Simulation summary

TaMoCo5Pt [P1] was studied in r2SCAN (remark: doubtful), where its mean atomic volume equals 12.4 Å³ per atom.